| Formula | Theory | Remark | Result |
|---|---|---|---|
| amorphous Si77Zr23 oxide | r2SCAN+rVV10 | a learned potential made the glass | material density 2.885 g/cm³; Young's modulus of elasticity 70.6 GPa; average cation coordination number 4.35; mean bond distance 1.746 Å; formation energy -3.10 eV/atom |
| glassy Ge₄₃Sb₅Te₄₄S₈ | r2SCAN with HSE06's shift | a learned potential made the glass | index of refraction (n) for 1550 nm light 4.619 |
| glassy Ge₃₉Si₃₀Se₃₁ | r2SCAN+rVV10 | a learned potential made the glass | material density 4.180 g/cm³; Young's modulus of elasticity 57.6 GPa; CN_avg 3.38; mean bond distance 2.411 Å; formation energy -0.0298 eV/atom |
| glassy 35.4In₂O₃-18.5Ga₂O₃-30.8ZnO-15.4SnO₂ (mol%) | r2SCAN+rVV10 | a learned potential made the glass | material density 6.240 g/cm³; Young's modulus of elasticity 106 GPa; average cation coordination number 5.10; mean bond distance 2.064 Å; formation energy -1.80 eV/atom |
| amorphous As45Ge5Te50 | r2SCAN with HSE06's shift | a learned potential made the glass | index of refraction (n) for 1550 nm light 4.132 |
| amorphous Zr66Al34 oxide | r2SCAN+rVV10 | a learned potential made the glass | material density 4.941 g/cm³; Young's modulus of elasticity 142 GPa; average cation coordination number 5.95; mean bond distance 2.050 Å; formation energy -3.52 eV/atom |
| amorphous Ge44Sb6Te29Se21 | r2SCAN+rVV10 | a learned potential made the glass | material density 5.226 g/cm³; Young's modulus of elasticity 28.6 GPa; CN_avg 2.94; mean bond distance 2.616 Å; formation energy -0.0143 eV/atom |
| amorphous Si47B27Al26 oxide | DFT-r2SCAN | a learned potential made the glass | static dielectric constant 4.46 |
| amorphous Al59Ti25La11Sr5 oxide | r2SCAN+rVV10 | a learned potential made the glass | material density 3.781 g/cm³; Young's modulus of elasticity 119 GPa; average cation coordination number 5.14; mean bond distance 2.004 Å; formation energy -3.32 eV/atom |
| glassy 52GeO₂-30ZrO₂-18HfO₂ (mol%) | r2SCAN with HSE06's shift | a learned potential made the glass | theoretical optical gap E_opt from Tauc extrapolation 5.05 eV; index of refraction (n) for 633 nm light 1.950 |
| glassy 68.9HfO₂-21.9TiO₂-9.3La₂O₃ (mol%) | r2SCAN with HSE06's shift | a learned potential made the glass | theoretical optical gap E_opt from Tauc extrapolation 4.35 eV; index of refraction (n) for 633 nm light 2.112 |
| glassy 52.9In₂O₃-31.9ZnO-15.1Ga₂O₃ (mol%) | DFT-r2SCAN | a learned potential made the glass | static dielectric constant 15.1 |